DFT results

At the r2SCAN+rVV10 level, AgRhS2 (R-3m, No. 166) shows a formation energy of -0.5 eV per atom.